DFT results

With PET-MAD-S 1.6+D3(BJ) (machine-learned potential), we obtain for V substituting for Nb in LiNbO2 [P63/mmc] (1 in 8) a substitution energy of 0.36 eV. Calculations on S_N in Mn₆CN₂ [P-31m] (1-in-6 replacement) with DFT-PBEsol yield a substitution energy of 1.79 eV. With MACE-MPA-0+D3(BJ) (machine-learned potential), we obtain for Br_O (site 3 of 4) in strontium bismuth oxide SrBi₂O₄ [C2/m] (1-in-16 replacement) a substitution energy of 1.33 eV. Calculations on Br_S (site 2 of 2) in Sc₂S₃ (scandium(III) sulfide) [Fddd] (1-in-24 replacement) with r2SCAN+D3(BJ) yield a substitution energy of 0.38 eV. Calculations on Cu substituting for Al (3-fold site) in Mg3FeAl9Si5 [P-62m] (1 in 18) with DFT-HSE06 (remark: doubtful: it includes the strain energy of another functional's geometry) yield a substitution energy of 0.27 eV. Calculations on Sb_Se in Cd₆SSe₂Te₃ [Pmm2] (1-in-4 replacement) with DFT-PBEsol (remark: doubtful: it includes the strain energy of another functional's geometry) yield a substitution energy of 2.03 eV. With DFT (LDA), we obtain for P_Se (site 2 of 2) in calcium magnesium selenide Ca₂MgSe₃ [Immm] (1-in-15 replacement) (remark: doubtful: it includes the strain energy of another functional's geometry) a substitution energy of 2.88 eV. With DFT (LDA), we obtain for Cd_In (site 2 of 7) in GaIn₇Se₆S₂ [P3m1] (1-in-21 replacement) (remark: doubtful: it includes the strain energy of another functional's geometry) a substitution energy of 0.85 eV. Calculations on Ga substituting for Mg in Mg6TiO8 [Fm-3m] (1 in 24) with PET-OMat-S+D3(BJ) (machine-learned potential) yield a substitution energy of 3.05 eV. With optB86b-vdW, we obtain for Li_Zn (next to 1 Ge and 4 Zn) in strontium zinc germanide Sr₂Zn₅Ge₃ [Cmm2] (1-in-15 replacement) (remark: doubtful: it includes the strain energy of another functional's geometry) a substitution energy of 0.28 eV. Calculations on S_N (site 5 of 6) in barium tungsten nitride BaWN₃ [P1] (1-in-18 replacement) with DFT-PBEsol yield a substitution energy of 0.36 eV. Calculations on F_O (site 3 of 4) in vanadium titanium molybdenum oxide V₂TiMoO₈ [Cmm2] (1-in-16 replacement) with DFT-r2SCAN yield a substitution energy of -1.04 eV.